1. amorphous indium gallium oxide with an atomic In:Ga ratio of 3:1, In atom (bonded to 6 O; 3.78 Å from the defect) at an O vacancy with one H 3.2 Å away (charge -1; as H on metal; the missing O was bonded to 4 In; the metals nearest to the vacant site are In at 1.8 Å, In at 1.8 Å, In at 2.4 Å, In at 3.8 Å and In at 3.8 Å): HSE06 on r²SCAN geometries (remark: such values missed their lab check, which had only other elements; a learned potential made the glass; metals trap two of the electrons, and in HSE06 such forms are almost never as stable as charge +1) nuclear quadrupole interaction constant C_Q(¹¹⁵In) 181 MHz
2. the reaction CH3CH2OH* → CH2CH2OH* + H* on Mo(110) precovered with 2.3 (Cp) per nm², 1.75 nm² cell: RPBE//rev-vdW-DF2 (remark: any barrier to entering the layer is left out) apparent activation barrier, referenced to the gas-phase reactant 1.39 eV
3. amorphous In2O3, In atom (bonded to 6 O at 2.09 to 2.34 Å), defect-free, quenched sample 7: HSE06 on r²SCAN geometries (remark: such values missed their lab check, which had only other elements; a learned potential made the glass) nuclear quadrupole interaction constant C_Q(¹¹⁵In) -297 MHz
4. amorphous indium zinc oxide with an atomic In:Zn ratio of 1:3, O atom (neighbours Zn at 2.06 Å (which has 3 O), In at 2.12 Å (5 O), In at 2.17 Å (5 O), In at 2.33 Å (6 O); 2.72 Å from the defect) at an O vacancy (charge 0; the missing O was bonded to 1 In and 3 Zn; nearest metals Zn at 1.6 Å, Zn at 1.8 Å, Zn at 1.8 Å, In at 2.6 Å and Zn at 3.1 Å): r²SCAN ΔSCF (remark: not checked against measurements; a learned potential made the glass) ΔEB(O 1s) with respect to the pristine-film O average -0.12 eV